Ba₃Au intermetallic (Cmcm) / DFT (PBEsol) / density of electronic states g(E) within roughly 0.4 eV on either side of the Fermi level: 1.246 states/eV per atom
SrCu₃ intermetallic (R3̄m), (112̄0) face, 4.2 Å thick / rev-vdW-DF2 (remark: doubtful: it includes the strain energy of another functional's geometry) / specific surface energy: 1.03 J/m2
Hg₄SiSe₆ (Cc), neutral vacant Se site (Vac_Se) (site 4 of 6), 44-site supercell, all Δμ = 0 relative to the elemental phases / DFT (LDA) (remark: doubtful: it includes the strain energy of another functional's geometry) / formation enthalpy: 1.54 eV
MgBi₂O₆ (magnesium bismuth oxide) (P4₂/mnm), Bi-site Ni (Ni_Bi), sublattice concentration 1/8 / DFT (r2SCAN) / substitutional energy: 3.05 eV
Ag3Cu2Al3 (P3m1), neutral Al-on-Cu antisite (next to 3 Al and 9 Cu), 32-atom cell, from the pure elements / MACE-MPA-0 (machine-learned potential) / formation enthalpy: -0.34 eV
BaCaCdAs₂ (barium calcium cadmium arsenide) (Cmc2₁), (1 0 0) face, 4.4 Å thick / DFT (PBEsol) / calculated smallest direct gap: 0.744 eV
HfTiPt₃ intermetallic (Cmcm) / optPBE-vdW (remark: doubtful: it includes the strain energy of another functional's geometry) / excess enthalpy over a mechanical mixture of I4/mmm Hf₂Pt₃ and I4/mmm Ti₂Pt₃: 7.766 meV per atom
Ru₂CuZn₉ intermetallic (P4/mmm), neutral Cu-on-Zn antisite defect (Cu_Zn) (site 3 of 4), 48-atom supercell / DFT (PBEsol) / density of electronic states g(E) within roughly 0.4 eV on either side of the Fermi level: 0.411 states/eV per atom